First-principles data

Within r2SCAN-D4//ωB97X-D3(BJ), gaseous NMe2Pr (name: N,N-dimethylpropylamine) is found to have an adiabatic ionization potential of 7.27 eV.